First-principles data

crystal & symmetry & case & functional & volume per atom [Å³ per atom] \\
\hline
ordered PbSe$_{0.75}$Te$_{0.25}$ & C2/m, #12 & (100) in-plane biaxial strain of -0.75% & PBEsol & 29.4 \\